According to DFT (r2SCAN), O2Ta [I4_1/a] has a net spin moment of 0.00 μB/atom. At the the study of adsorption in HSE06 (starting from r2SCAN's structures) level, a Be2CuGaTe4(102) slab [I-42m] (remark: at this coverage) shows a HSE06 ΔE_ads(H) of 0.51 eV. At the DFT (r2SCAN) level, a LaPbZn(10-12) slab [P6_3/mmc] shows an electron work function of 3.51 eV. At the DFT (r2SCAN) level, O9Sb2Te3 [P2_1/c] shows a STH level depth of 2.11 eV and a self-trapping energy for holes of 0.93 eV. According to DFT (r2SCAN), Hf2Pt3Zn [P4mm] has a compression modulus of 184 GPa. At the DFT (r2SCAN) level, an Al4W11(001) slab [P-1] shows an electron work function of 4.35 eV. According to DFT (r2SCAN), a GaInN2(100) slab [Pna2_1] has an E_surf of 1.59 J m-2. At the band alignment (HSE06, as a correction to r2SCAN) level, the (10-1) facet of two-layer pseudowollastonite (CaO3Si) [C2/c] (atoms: as cut, against: GaN) shows a HSE06 conduction band offset relative to GaN of 0.89 eV, a HSE06 valence band offset (hole barrier) from GaN of 2.45 eV and a minimum band offset relative to GaN (HSE06) of 0.89 eV. According to DFT (r2SCAN), a MgOSc2(10-17) slab [R-3m] has an E_surf of 1.19 J m-2. At the evGW0 from r2SCAN level, BrO4Sc3 [Cmcm] shows a minimum direct band gap (evGW0) of 7.29 eV. According to DFT (r2SCAN), Ti16Si31P [C2] has a shear modulus of 124 GPa and a Young modulus of 291 GPa. At the hybrid DFT (HSE06) level, BeCaS2 [I-42d] shows a net spin moment of 0.00 μB/atom. At the r2SCAN+U level, the (010) surface of CrVO4-type VPO4 [Cmcm] shows an E_surf of 0.95 J m-2. At the DFT (PBEsol) level, Ru2VGa [Fm-3m] shows a calculated electronic band gap of 0.00 eV. According to r2SCAN+U, scaled to measurement, Mg2S3Zn [Cc] has a photoluminescence (PL) emission energy of divalent manganese from r2SCAN with a Hubbard U correction of 2.30 eV. At the DFT (r2SCAN) level, TaPt2Be [P4/mmm] shows a density of 17.59 g/cm3, a ΔE vs. competing phases of -6 meV per atom, a cohesive energy of the solid of 6.54 eV atom⁻¹ and a total DOS at the Fermi energy of 0.38 per eV per atom. At the PBEsol+U+V level, Cu2NiO5Si [C2/m] (element: Cu) shows a mean U_LR of 9.19 eV, a linear-response inter-site V averaged over the ligands of 0.99 eV and a PBEsol+U+V d-orbital weight at the VBM of 15 %. At the r2SCAN+rVV10 level, GaZn2 [I4/mmm] shows a heat of formation of 0.06 eV atom⁻¹. According to r2SCAN+U, Fe2O5P [C2/c] has a density of 4.11 g/cm3 and a ΔE vs. competing phases of 2 meV per atom. Experimentally, Fe2O5P (Pnma) has a density of 4.18 g/cm³ (single crystal, direct density measurement). According to an optimally tuned hybrid with spin-orbit coupling, As2Mg2Sr [P-3m1] has a calculated electronic band gap of 2.18 eV. According to r2SCAN+rVV10, Te5Y2 [Cmcm] has a density of 6.55 g/cm3, a ΔE vs. competing phases of 12 meV per atom, a cohesive energy of the solid of 4.24 eV atom⁻¹ and a total DOS at the Fermi energy of 0.16 per eV per atom. At the DFT (r2SCAN) level, a B2Ta3(111) slab [P4/mbm] shows an electron work function of 4.57 eV. At the DFT (r2SCAN) level, an Al16O40OsTi7(011) slab [Fmm2] shows an E_surf of 1.07 J m-2. At the DFT (r2SCAN) level, the (116) surface of W2Mo3 [I4/mmm] shows an E_surf of 3.48 J m-2. According to DFT (r2SCAN), ScNi6Zn6 [Immm] has a heat of formation of -0.27 eV atom⁻¹. According to r2SCAN, with faces that a learned potential relaxed and DFT didn't, Rb5DyO4 [Pbca] has an E_f (5 nm NP, from slabs relaxed by MLIP, not DFT) of -1.740 eV atom⁻¹. According to the study of adsorption in HSE06 (starting from r2SCAN+rVV10's structures), a GeSiTe3(0001) slab [P-31m] has a CO adsorption energy (HSE06) of 0.02 eV. According to DFT (r2SCAN), Sillén-type BaBiBrO2 [Cmcm] has a shear modulus of 21 GPa and a Young modulus of 52 GPa. According to RPBE, HfN5Sc4 [Immm] has a DFT-RPBE adsorption energy E_ads of N of 1.09 eV. At the DFT (PBEsol) level, a C3Cr2Nb2(201) slab [C2/m] (no spin) shows an electron work function of 4.02 eV. According to DFT (r2SCAN), the (01-12) surface of Al2Ti5N3 [R-3m] (remark: on (01−12), with the saddle 0.12 eV below the gas) has a ΔE‡_diss from NH3(g) (r²SCAN) of 0.00 eV. According to r2SCAN+rVV10, Sc3AsTe3 [I4132] has a net spin moment of 0.00 μB/atom.